Simulation summary

## amorphous 2:1:2 indium-gallium-zinc oxide, O atom (neighbours Ga at 1.85 Å (which has 4 O), Zn at 2.04 Å (4 O), In at 2.07 Å (5 O); 1.38 Å from the defect) at an O vacancy (charge +2; the missing O was bonded to 2 In and 1 Ga; nearest metals Ga at 2.0 Å, In at 2.4 Å, In at 2.4 Å, Zn at 3.1 Å and Ga at 3.3 Å), convolved with a 1 eV broadening function, energies calibrated on the observed peak of ZnO
LAK with a full core hole on r²SCAN geometries results
remark: such values missed their lab check; a learned potential made the glass
oxygen K-edge XAS onset (0.25 Mb cross-section threshold): 531.55 eV
centroid energy of the O K-edge absorption spectrum between 528 and 548 eV: 538.47 eV
O K-edge XAS peak position (1st of 4 peaks): 534.2 eV
absorption peak position E_peak at the O K edge (peak 2 of 4): 537.1 eV
energy of the 3rd of 4 peaks in the O K-edge XAS spectrum: 540.3 eV
O K-edge XANES peak energy (peak 4 of 4): 542.5 eV

## one Co adatom on the Rh(111) surface biaxially compressed by 1.5%
DFT-PBEsol results
remark: not checked against measurements
adatom migration barrier for hopping in the most favorable direction: 0.171 eV

## fluorinated α-Al2O3(0001), with 10.2 F per nm², reaction Al(CF3COO)2* + F* → Al vacancy + AlF(CF3COO)2(g) at a top Al atom (originally bonded to 3 F and 3 O), in a rebuilt form of the surface, 1.37 nm² cell
ωB97M-V//r²SCAN+rVV10 results
remark: not checked against measurements; the surface has many rebuilt forms, and lower ones may exist
E_des of the etch product: 5.93 eV

## GaSb (F-43m) with P on 3.12% of the Sb sites (5.5×10²⁰ cm⁻³), periodic array of neutral dopants, at the undoped r2SCAN+rVV10 lattice, no spin-orbit coupling
TASK on r²SCAN geometries results
remark: not checked against measurements
doping-induced shift of the lowest level of the split conduction band edge: -0.142 eV
spectral weight of the lowest level formed by splitting of the conduction band edge Ec: 78 %
ΔE of the second-lowest split CBM level (doped minus undoped): 0.175 eV
unfolding weight of the second CBM sublevel in order of increasing energy: 20 %

## C replacing O near the interface of an amorphous Al2O3 layer on amorphous InGaZn4O7, 0.3 Å from interface 1 on the amorphous Al2O3 side
DFT-r2SCAN results
remark: one site in one model; a metastable level in HSE06; the same calculation in HSE06 missed its lab check
E(+1/0) − EV, with EV of amorphous InGaZn4O7: 1.26 eV

## reaction Al(CH3CH(CH2)CH3)I* → AlI* + CH3CH(CH2)CH3* on Al/Cu-terminated η2-CuAl(001) (axes b < c < a)
r²SCAN+rVV10//rev-vdW-DF2 results
remark: the same calculation in rev-vdW-DF2 missed its lab check
activation energy from the adsorbed reactant: 0.65 eV

## reaction Ti(C6H6)2(g) → TiC(s) + 8 C(s) + 3 CH4(g)
rev-vdW-DF2 results
remark: this method missed its lab check, putting depositions too far uphill
reaction energy (electronic): -5.61 eV
Gibbs free energy of reaction at 200 °C and 1 bar partial pressure of each gas: -6.75 eV
Gibbs free energy of reaction at 300 °C and 1 bar partial pressure of each gas: -6.97 eV
Gibbs free energy of reaction at 400 °C and 1 bar partial pressure of each gas: -7.17 eV

## monoclinic HfO2, N-for-O substitution adjacent to a N-for-O substitution (N_O–N_O), at O sites with 3 Hf neighbors (average 2.08 Å) and 3 Hf neighbors (average 2.08 Å), spin moment 1 μB in the +1 charge state and 0 μB in the 0 charge state
HISS results
remark: it has rearranged away from the named sites; one charge is never the lowest (negative U); the host also self-traps holes; from an extrapolated curve; such barriers missed their lab check, and real ones can be far lower
classical h⁺ capture barrier (CCD curve crossing, q_initial = 0): 0.70 eV

## Sn(NMe2)4 adsorbed on bare GaAs(110), molecular adsorption, coverage 0.74 nm⁻²
r²SCAN+rVV10 results
remark: partly dissociated, with a bond stretched by over 18%
adsorbate net charge from Bader analysis: -0.26 e
adsorbate-induced shift of the vacuum level: -0.99 eV

## amorphous In-Ga-Zn oxide (In:Ga:Zn = 1:3:2), O atom (bonded to 2 Ga and 1 Zn; 3.95 Å from the defect) at interstitial H (charge +1; as a hydroxyl; nearest metals Zn at 2.3 Å, Ga at 2.3 Å, Zn at 2.8 Å, Ga at 2.9 Å and Ga at 3.0 Å)
DFT-r2SCAN results
remark: such values missed their lab check; a learned potential made the glass; includes a lasting rearrangement of the glass
¹⁷O NMR quadrupolar coupling parameter C_Q: -3.52 MHz
EFG asymmetry parameter η: 0.74

## Pca2_1 Hf0.5Zr0.5O2(001) ferroelectric capacitor with Si-terminated CoSi2(001) electrodes under short-circuit boundary conditions, 8 cation planes thick, ordered alloy, fluorite-type CoSi2 strained to fit the film, abrupt single-domain model, polarization counted from cubic fluorite, with 1/2 H added for each outermost cation at its top interface, polarized toward the top interface
RPBE on r²SCAN+rVV10 geometries results
remark: not checked against measurements; the electrode is strained by up to 5.1%
electric field in the film perpendicular to the interfaces (positive in the polarisation direction): -2.4 MV/cm

## the reaction Mo((CH3)3CN)2(N(CH3)2)2* → Mo((CH3)3CN)(N(CH3)2)2* + (CH3)3CN* on Mo(110) precovered with 5.7 CH3 per nm², 1.75 nm² cell
harmonic transition-state theory on rev-vdW-DF2 results
remark: this method missed its lab check on clean surfaces' barriers; getting through the layer probably has a higher barrier; may be too fast, as any rise to the separated fragments isn't counted
log10 of the forward rate constant in s⁻¹ at 200 °C: -2.6
log10 of the forward rate constant in s⁻¹ at 300 °C: -1.1
log10 of the forward rate constant in s⁻¹ at 400 °C: 0.0
log10 of the reactive sticking probability at 300 °C, assuming no blocking by the layer: -13.2

## amorphous 2:1:3 indium-gallium-zinc oxide, H atom (of a hydroxyl; nearest O at 0.981 and 1.82 Å; its O has Zn at 2.02 Å (which has 5 O), In at 2.17 Å (6 O), Zn at 2.18 Å (5 O)) at interstitial H (charge +1; as a hydroxyl; nearest metals Zn at 2.4 Å, Ga at 2.4 Å, In at 2.4 Å, Zn at 2.6 Å and In at 2.7 Å)
HSE06 on r²SCAN geometries results
remark: such values missed their lab check, which had only other elements; a learned potential made the glass; includes a lasting rearrangement of the glass
C_Q(²H): 0.243 MHz
EFG asymmetry parameter η: 0.08

## Hf(NH2)F2* + H* → Hf(NH2)F* + HF* on HfN(100) (Hf/N termination)
r²SCAN+rVV10//rev-vdW-DF2 results
remark: the same calculation in rev-vdW-DF2 missed its lab check; freeing the products takes more than this barrier; only an estimate, as no saddle converged; a reactant or product has no intact minimum
Ea relative to separately adsorbed reactants: 2.94 eV

## cubic Y2O3, Y vacancy (V_Y), on Y bonded to 6 O at 2.28 Å on average, magnetization 0 μB per cell at charge -1 and 1 μB per cell at charge -2, not the lowest-energy form at charge -2
DFT-r2SCAN results
remark: one charge is never the lowest (negative U); from an extrapolated curve; such values missed their lab check
Franck–Condon shift dFC in charge state -1, from the geometry of charge state -2: 1.00 eV
Franck–Condon shift dFC in charge state -2, from the geometry of charge state -1: 4.19 eV

## H3O⁺-assisted cleavage of the Si-Si bond in the silicon model cluster SiH(SiH3)(OH)-SiH3 by HF in water, microsolvated by 3 additional H2O, c(preassociated etchant) = 1 mol/L, associative path
LC-ωPBE-D3(BJ)/SMD//B3LYP-D4 results
remark: this method missed its lab check
Gibbs free energy barrier at 25 °C (largest rise from the reactants or any preceding minimum): 122.5 kJ mol⁻¹
decadic logarithm of the Eyring–Polanyi rate per bond in s⁻¹ at 25 °C with the pre-formed etchant complex at 1 mol dm⁻³: -8.7

## amorphous indium-gallium oxide (1:2 In:Ga), O atom (bonded to 2 In and 1 Ga at 1.83 to 2.12 Å), pristine structure from quench run 4
DFT-r2SCAN results
remark: such values missed their lab check; a learned potential made the glass
¹⁷O NMR quadrupolar coupling parameter C_Q: 5.80 MHz
EFG asymmetry parameter η: 0.28

## Al(CH3) on RuAl(110) with mixed Al/Ru termination, cell cross-section 1.01 nm^2
rev-vdW-DF2 results
remark: a forced packing, past saturation
surface work function at 10.9 adsorbates/nm²: 3.79 eV
mean Bader partial charge summed over each adsorbate, at 10.9 adsorbates per square nanometer: 1.02 e
surface work function at 11.8 adsorbates/nm²: 3.89 eV
mean Bader partial charge summed over each adsorbate, at 11.8 adsorbates per square nanometer: 0.99 e

## amorphous SiOCN network in which 11% of the atoms are hydrogen (simulation cell Si40O40N18C10H14), reaction Si-C + H2S → Si-SH + H-C of one molecule with one Si-C bond, representative 1.88 Å bond, attacked Si with 2 O, 1 N and 1 C neighbours, leaving C with 4 Si neighbours at 105°, 111° and 122° to the bond
r²SCAN on r²SCAN+rVV10 geometries results
remark: barely checked against measurements; the glass is a bond-switching model; probably about 0.2 eV too low, to judge by coupled cluster on molecules
relative TS energy ΔETS (w.r.t. the gas-phase reactant and guest-free glass): 2.75 eV
E_act with respect to the molecule's most favorable state next to the bond: 2.85 eV

## W (Pm-3n, cubic), vacancy-assisted Cr migration, on the W sublattice, in a pair with one W vacancy
DFT-r2SCAN results
remark: not checked against measurements
migration barrier Em (∥ [100]): 2.86 eV
upper bound on the 3D migration barrier: 2.91 eV
highest saddle-point energy for solute jumps, relative to the most stable solute–vacancy pair: 2.57 eV
impurity–vacancy binding energy (positive if attractive): 0.01 eV

## InSb, Pb-for-In substitution (Pb_In), optimal growth conditions for doping, Pb at -0.07 eV and In at -0.41 eV on a chemical-potential scale where the pure elements are 0
r²SCAN+rVV10 with HSE06 band edges results
remark: an unsure finite-size correction; not checked against measurements
formation energy (charge +1, Fermi level at VBM): 0.23 eV
formation energy (charge -1, Fermi level at VBM): 1.74 eV
formation energy ΔEf with the Fermi level at the center of the bandgap: 0.41 eV

## single interstitial W atom in a-LaAlO3, charge +4, Fermi level at the gap centre, ⟨lowest-energy site⟩ averaged over the simulation cells
r²SCAN+rVV10 on r²SCAN geometries results
remark: not checked against measurements; a learned potential made the glass
solution energy with respect to elemental bulk W: 1.36 eV
insertion energy relative to an isolated W atom: -6.99 eV

## In-N bond breaking by HBr(aq) in InN modeled as an In(OH)2(H2O)-NH2 cluster, 3 extra explicit H2O, [preassociated etchant] = 1 M, via initial coordination of the entering group to the metal
PBE0-D3(BJ)/SMD//B3LYP-D4 results
remark: this method missed its lab check; the change with temperature is unreliable; the metal has fewer neighbors than in many solids, so may react far more easily than its film; the metal may hold too few waters; ωB97M-V's barriers on metals are below measured ones
decadic logarithm of the Eyring–Polanyi rate per bond in s⁻¹ at 80 °C with the pre-formed etchant complex at 1 mol dm⁻³: 6.1

## amorphous 10:1:1 indium-gallium-zinc oxide, O atom (bonded to 3 In and 1 Zn; 3.37 Å from the defect) at an O vacancy holding one H (charge -1; as H on metal; the missing O was bonded to 3 In and 1 Zn; nearest metals In at 2.1 Å, In at 2.1 Å, Zn at 2.2 Å, In at 2.6 Å and Zn at 3.7 Å)
DFT-r2SCAN results
remark: not checked against measurements; a learned potential made the glass; it may ionize in a larger cell; metals trap two of the electrons, and in HSE06 such forms are almost never as stable as charge +1; without the cell's charged background, about 0.2 eV higher per unit of positive charge; with the core hole its sign may differ
ΔEB(O 1s, initial state) with respect to the pristine-film O average: -0.05 eV
ΔEB(O 1s, initial state) with respect to the same site in the defect-free cell: -0.28 eV

## bulk InSb (F-43m) in which 3.12% of the antimony sites are occupied by selenium (impurity density 4.5×10²⁰ cm⁻³), periodically arranged neutral impurities, cell dimensions from r2SCAN+rVV10 for the undoped crystal, no spin-orbit interaction
LAK on r²SCAN geometries results
remark: the same calculation in HSE06 missed its lab check
theoretical ΔEg on doping (host-like band edges): -0.114 eV

## rock-salt AlN with 12.5% of the cations replaced by Mg and 4.17% of the N atoms removed for charge neutrality, stress-free, Al42Mg6N46 SQS supercell, one configuration
DFT (LDA) results
remark: not checked against measurements
cell parameter a: 4.055 Å

## P_Si with additional H near the SiO2/Si(001) interface of model 3, distance from interface 1 into the Si: 7.7 Å
DFT-r2SCAN results
remark: one site in one model; the passivant doesn't stay bonded at the defect; not checked against measurements
reaction energy ΔE for passivation with a reservoir of H2 molecules (Fermi level in the middle of the silicon band gap, negative when exothermic): 1.10 eV

## polar orthorhombic (Pca21) Hf0.25Zr0.75O2 with Al on 6.25% of the cation sites and compensating vacancies on 1.56% of the O sites, stress-free, one quasi-random Zr23Hf7Al2O63 cell, lowest unconstrained path found for polarization reversal in 32 formula units
r²SCAN+rVV10 results
volume per cation at the transition state: 33.56 Å³
theoretical electronic band gap (at the transition state): 4.0 eV

## ferroelectric Pca2_1 Hf0.5Zr0.5O2(001) film sandwiched between Mo(110) electrodes under short-circuit conditions, 8 cation planes thick, ordered alloy, bcc Mo strained to fit the film, abrupt single-domain model, polarization counted from cubic fluorite, with Hf in place of all the outermost cations at its top interface, polarized toward the top interface
PBEsol with a finer k-mesh on r²SCAN+rVV10 geometries results
remark: the same calculation in HSE06 missed its lab check
φBn at the interface where P points from the electrode into the film: 1.34 eV
electron Schottky barrier height with polarization pointing toward the interface: 1.31 eV
Φp (P pointing away from the interface): 2.70 eV
Schottky barrier for holes ΦBp (P toward the contact): 2.73 eV

## GaP, O-for-P substitution adjacent to a S-for-P substitution (O_P–S_P), charge +1, spin 1/2, about Cs symmetry, nucleus: S with 4 Ga at 2.42 to 2.46 Å, part of the defect, 2.46 Å from the atom with the most spin
DFT-HSE06 results
remark: this charge is never the stable one; the isotropic part lacks core polarization
³³S principal hyperfine coupling constant of smallest magnitude: 22.2 MHz
intermediate-magnitude principal value of the ³³S hyperfine tensor: 22.7 MHz
largest-magnitude principal value of the ³³S hyperfine tensor: 34.9 MHz

## Sn–O bond cleavage in SnF3-OSn(OH)3 (a cluster model of SnO2) by F⁻ in aqueous solution, with 3 extra explicit water molecules and 1 M etchant, route where the new group first attaches to the metal
PBE0-D3(BJ)/SMD//B3LYP-D4 results
remark: this method missed its lab check; the change with temperature is unreliable; rough, as its top isn't a saddle; the metal has fewer neighbors than in many solids, so may react far more easily than its film; the metal may hold too few waters; ωB97M-V's barriers on metals are below measured ones; forms with a further bridge, which can be much lower, were left out
per-bond log10 TST rate (rate in s⁻¹) for 1 M etchant at T = 80 °C: 1.7

## bilayer of H-WSeTe (Se-W-Te from the bottom) in AbA AbA stacking, stacking listed bottom to top, anions in uppercase
DFT (LDA) results
remark: not checked against measurements
total energy minus that of the AbA BcB stacking sequence: 82.75 meV per unit cell
interlayer spacing d (between the facing atomic planes): 3.968 Å
electrostatic potential jump from the vacuum below to the vacuum above: 1256.6 mV